DFT results

According to r²SCAN, alpha-TeVO4 in P21/c (+1% biaxial strain in the (100) plane) has a maximum distance from V to its first-shell neighbors of 2.090 Å and an ε_⊥ (normal to the (100) plane) of -0.722 %. According to OFR2, Rb2FeSe2O6 in R-3m has a magnetic moment per atom of 0.36 Bohr magnetons per atom. At the MS2 level, bcc SF6 in Im-3m (at 2 GPa) shows a theoretical energy band gap of 7.63 eV. According to SevenNet-l3i5 (machine-learned potential), CaMnSb2 in P4/nmm (-1.5% biaxial strain in the (001) plane) has a strain energy of 2.695 meV atom⁻¹ and a half-trace of the in-plane stress tensor (compression negative) of -1.170 GPa. According to PBEsol, SrBiFeTiO6 in R3 (remark: not the ground state; without LO-TO splitting) has a highest-frequency Γ mode without LO–TO splitting of 721 cm^-1. At the PBEsol+DMFT level, W2Mo2CrN5 in P3m1 shows a largest long-lived d-shell local moment in the paramagnetic state of 1.826 μB, a maximum short-time (τ = 0) d-shell moment of 2.608 μB and a mass enhancement m*/m of 2.131. According to HSE06, Tl2CaPbBr6 in Fm-3m has a theoretical minimum vertical band gap of 4.008 eV and a hole effective mass (harmonic mean over directions) of 1.079 m_0. According to HSE06, Sr2BiSbO4BrCl in Pm (at 8 GPa) has a unit-cell edge length a of 6.360 Å, a unit cell dimension b of 4.122 Å, a lattice parameter c of 7.577 Å, a mass per unit volume of 5.921 g/cm3, an average nearest-neighbour interatomic distance of 2.263 Å and a minimum first-shell coordination distance d_min of Cl of 2.822 Å. According to LDA, Mn3Co3Ni2 in Immm has an electronic density of states near the Fermi level (within about 0.2 eV) of 1.277 states/eV per atom, a DOS spin polarization near E_F of 31.56 % and a maximum site-projected spin moment of 2.441 μB. At the r²SCAN level, Hf3Ta4TiSi4 in Amm2 (+1% biaxial strain in the (001) plane) shows a theoretical energy band gap of 0.00 eV. At the HSE06 level, BaNbSbO6 in P312 shows a strong-absorption onset (α = 10 μm⁻¹) of 5.210 eV, a R at 589 nm of 10.11 %, a real refractive index (589 nm) of 1.933, an imaginary refractive index (589 nm) of 0.000, a real refractive index (193 nm) of 2.297 and an imaginary refractive index (193 nm) of 1.068. At the r2SCAN+D3(BJ) level, C51H33Cl3O4S4 in P1 (remark: doubtful: the cell isn't fully relaxed) shows a hole effective mass (harmonic mean over directions) of 4.182 m_0.